Calculated properties

Task: estimate the rVV10 result for alpha-oxygen (O) (uniaxial ε_[010] = +2%, ε$_{⊥}$ = 0) (remark: doubtful: two programs disagree under rVV10).
Answer: computed energy gap 1.1 eV

Task: estimate the DFT (PBEsol) result for Ba4YAsO8 (Cmmm).
Answer: computed energy gap 3.2 eV

Task: estimate the GW (G0W0 from HSE06) result for C$_{6}$H$_{12}$S$_{2}$ (No. 2) (at a pressure of 1 GPa).
Answer: computed energy gap 5.1 eV

Q: What does DFT (PBEsol) give for Al5 Rh1 Ta1 (No. 123)?
A: The computed energy gap is 0.0 eV.